DFT results

According to PBEsol, the (010) face of ordered AlAs0.6Sb0.4 (Cm) (thickness t = 8.3 Å) has an ionization energy of 5.14 eV.
At the PBEsol level, the (110) face of La4PdAg3 (P4/mmm) (thickness t = 5.3 Å) shows a surface energy of 0.83 J/m2.
At the r2SCAN+D4 level, 15R-SiC (R3m) shows a theoretical widest gap near the Fermi level of 2.326 eV and a theoretical gap between filled and empty levels of 2.326 eV. In experiments on SiC (R3m), the band gap is 2.99 eV (15R).
At the HSE06 level, the (100) face of ordered In0.5Ga0.25Al0.25Te (C2) (thickness t = 7.0 Å) shows a theoretical band gap of 1.84 eV.
According to r2SCAN+rVV10, Au substituting for Te (3-fold site) in beta-As2Te3 (R-3m) (1 in 21) has a lattice constant a of 4.072 Å, a lattice constant c of 28.84 Å, a mean distance from the doped site to its 3 nearest neighbours of 2.687 Å and a change in volume per atom of -2.292 %.
At the HSE06 level, the (100) face of TiPd5Cu2 (I4/mmm) (thickness t = 9.8 Å) shows a density of states within about 0.2 eV of the Fermi level of 0.240 states/eV per atom.
According to HSE06, the (11-20) surface of CaGeSeO6 (P312) (9.8 Å film) has a theoretical smallest direct gap of 4.171 eV.
At the PBEsol+DMFT level, tetragonal FeSi2 shows a largest lasting moment of a d shell in the paramagnet of 0.180 μB, a largest instantaneous moment of a d shell of 1.572 μB and a mass enhancement of the quasiparticles of 1.341.
According to PET-OMat-S (machine-learned potential), La4PtNiPd2 (Pmm2) has a volume of 25.1 Å³/atom.
At the r2SCAN level, Ti replacing Al (site 1 of 2) in Ba2AlTaO6 (R-3m) (1 out of 4) shows a lattice constant a of 5.789 Å, a lattice constant c of 28.29 Å, a mean distance from the doped site to its 6 nearest neighbours of 2.022 Å and a change in volume per atom of 1.718 %.
At the PBEsol level, Mo2Cr3C2 (C2/m) shows a volume of 10.3 Å³/atom.
At the PET-MAD-S 1.6 (machine-learned potential) level, a neutral vacant Pd site in Pd3Te2 (R32) (35-atom simulation cell, Pd-rich chemical potentials) shows a defect formation energy of 1.00 eV.